Calculated properties

[r²SCAN on HSE06 geometries] monoclinic hafnium dioxide, Ca-Si pair (Ca_Hf–Si_Hf), charge -1, spin 1/2, about C1 symmetry, nucleus: Hf with 7 O at 2.02 to 2.33 Å, 3.54 Å from the atom with the most spin (remark: this charge is never the stable one; the isotropic part lacks core polarization): ¹⁷⁷Hf Fermi contact hyperfine interaction = -11.2 MHz, ¹⁷⁷Hf anisotropic hyperfine parameter b (A∥ = a + 2b) = 0.65 MHz